DFT results

Formula  System  Theory  Remark  E_act vs. separately adsorbed reactants [eV]
reaction Al(CH3)3* + RhCl(CO)2* → Al(CH3)3Cl* + Rh(CO)2* on the Al/Rh-terminated RhAl(110) surface  -  RPBE//rev-vdW-DF2  -  0.40
cyclo[CH(O)CHCHCHCH]* + O* → cyclo[CCHCH(O)CHCH]* + OH* on Ru(10-11)  -  optB88-vdW//rev-vdW-DF2  the same calculation in rev-vdW-DF2 missed its lab check  1.67
the reaction NH3* + I* → NH2* + HI* on Mo(321)  -  RPBE//rev-vdW-DF2  -  1.49
cyclo[CCCH2CH2CCHCH2CH]* + O* → cyclo[CCCH2CHCCHCH2CH]* + OH* on Ir(111)  -  optB88-vdW//rev-vdW-DF2  the same calculation in rev-vdW-DF2 missed its lab check; the barrier may be too low, as DFT didn't follow the whole path  1.55
reaction Al(N(CH3)2)3* + Ti(N(CH3)2)2Cl2* → Al(N(CH3)2)3Cl* + Ti(N(CH3)2)2Cl* on Al-terminated γ-TiAl(110)  -  r2SCAN+rVV10//rev-vdW-DF2  the same calculation in rev-vdW-DF2 missed its lab check; the slab's lower magnetic state isn't used  1.71
the reaction CH3C* + O* → CH2C* + OH* on Rh(211)  -  optB88-vdW//rev-vdW-DF2  the same calculation in rev-vdW-DF2 missed its lab check  0.85
reaction Cu(cod)* + O* → Cu* + cyclo[CH(O)CH2CH2CHCHCH2CH2CH]* on Cu(111)  cod: 1,5-cyclooctadiene  rev-vdW-DF2  this method missed its lab check; the saddle is only one stage's, and another may be higher; the barrier may be too low, as DFT didn't follow the whole path; DFT didn't follow the whole path  1.26
step in which adsorbed Al(CH3)2ClF and adsorbed RuF4 react to give adsorbed Ru(CH3)F4 and adsorbed Al(CH3)ClF on Al-terminated RuAl(100)  -  r2SCAN+rVV10//rev-vdW-DF2  the same calculation in rev-vdW-DF2 missed its lab check; the barrier may be too low, as DFT didn't follow the whole path  0.85
reaction TaNF* + H* → TaN* + HF* on N-terminated ε-TaN(10-11)  -  optB88-vdW//rev-vdW-DF2  the same calculation in rev-vdW-DF2 missed its lab check; a reactant or product has no intact minimum  3.82
reaction Co(CH2CHCH2)* + H* → Co* + CH3CHCH2* on Co/Si-terminated CoSi(100)  -  RPBE//rev-vdW-DF2  the saddle is only one stage's, and another may be higher; DFT didn't follow the whole path; the saddle is mainly another motion than the bond's breaking  0.78
the reaction Co(acac)* + H* → Co* + Hacac* on Al/Co-terminated CoAl(110)  Hacac: acetylacetone (enol), acac: acetylacetonate  rev-vdW-DF2  this method missed its lab check; the program warned about an electronic state; only an estimate, as no saddle converged  2.33
elementary step MoOCl4* + H* → MoOCl3* + HCl* on β-Mo2N(001) with mixed Mo/N termination  -  r2SCAN+rVV10//rev-vdW-DF2  the same calculation in rev-vdW-DF2 missed its lab check; probably too high; only an estimate, as no saddle converged  1.25